* SnO2 glass, one Ar atom, at one cell's bottleneck, in a ring of 5 Sn and 5 O atoms, centred 1.63 Å from the nearest atom of the undisturbed glass, closest contact Ar to O 2.40 Å: transition-state theory on r²SCAN+rVV10 (remark: not checked against measurements; a learned potential made the glass; bonds of the glass change; uncertain by an order of magnitude or more; a real film may be far more permeable) cell-specific log10 permeability (mol/(m s Pa), dilute gas, T = 25 °C) -88.5, cell-specific log10 permeability (mol/(m s Pa), dilute gas, T = 200 °C) -61.1, cell-specific log10 permeability (mol/(m s Pa), dilute gas, T = 400 °C) -47.2
* GeS2 glass, one Kr atom: transition-state theory on PBE0-D3(BJ) on r²SCAN+rVV10 geometries (remark: not checked against measurements; a learned potential made the glass; uncertain by an order of magnitude or more; a real film may be far more permeable; in some cells what the saddle joins is unconfirmed, or the barrier is only a lower bound for its path) log₁₀[P/(mol m⁻¹ s⁻¹ Pa⁻¹)] for the dilute gas at 25 °C, 5-cell median -23.3, log₁₀[P/(mol m⁻¹ s⁻¹ Pa⁻¹)] for the dilute gas at 200 °C, 5-cell median -19.9, log₁₀[P/(mol m⁻¹ s⁻¹ Pa⁻¹)] for the dilute gas at 400 °C, 5-cell median -18.2
* amorphous SiOₓ with x = 1.75 (modelled as Si40O70), one NH3 molecule, at one cell's bottleneck, in a ring of 7 Si and 6 O atoms, centred 2.39 Å from the nearest atom of the undisturbed glass, closest contact H to O 2.02 Å: transition-state theory on r²SCAN+rVV10 (remark: not checked against measurements; the glass is a bond-switching model; uncertain by an order of magnitude or more; a real film may be far more permeable) cell-specific log10 permeability (mol/(m s Pa), dilute gas, T = 200 °C) -19.3, cell-specific log10 permeability (mol/(m s Pa), dilute gas, T = 400 °C) -18.1, cell-specific log10 permeability (mol/(m s Pa), dilute gas, T = 900 °C) -16.6
* SiN:H (Si-rich, amorphous, H content 13 at.%, model Si52N56H16), one NH3 molecule, single-cell bottleneck, center-to-nearest-atom distance 1.74 Å in the pristine glass, closest approach 1.57 Å between H and N: transition-state theory on r²SCAN+rVV10 (remark: not checked against measurements; the glass is a bond-switching model; for the intact gas, which may also react with the glass; the gas reacts beyond the saddle; a lower path may be missing; uncertain by an order of magnitude or more; a real film may be far more permeable) cell-specific log10 permeability (mol/(m s Pa), dilute gas, T = 200 °C) -63.9, cell-specific log10 permeability (mol/(m s Pa), dilute gas, T = 400 °C) -49.7
* TiSi2O6 glass, one He atom: transition-state theory on r²SCAN+rVV10 (remark: not checked against measurements; a learned potential made the glass; uncertain by an order of magnitude or more; a real film may be far more permeable) log₁₀[P/(mol m⁻¹ s⁻¹ Pa⁻¹)] for the dilute gas at 25 °C, 5-cell median -17.8, log₁₀[P/(mol m⁻¹ s⁻¹ Pa⁻¹)] for the dilute gas at 200 °C, 5-cell median -16.1, log₁₀[P/(mol m⁻¹ s⁻¹ Pa⁻¹)] for the dilute gas at 400 °C, 5-cell median -15.1, log₁₀[P/(mol m⁻¹ s⁻¹ Pa⁻¹)] for the dilute gas at 900 °C, 5-cell median -14.2
* amorphous MgAl2O4, one He atom, at one cell's bottleneck, in a ring of 4 Al and 4 O atoms, centred 1.67 Å from the nearest atom of the undisturbed glass, closest contact He to Al 2.00 Å: transition-state theory on r²SCAN+rVV10 (remark: not checked against measurements; a learned potential made the glass; bonds of the glass change; uncertain by an order of magnitude or more; a real film may be far more permeable) cell-specific log10 permeability (mol/(m s Pa), dilute gas, T = 25 °C) -43.0, cell-specific log10 permeability (mol/(m s Pa), dilute gas, T = 200 °C) -32.1, cell-specific log10 permeability (mol/(m s Pa), dilute gas, T = 400 °C) -26.6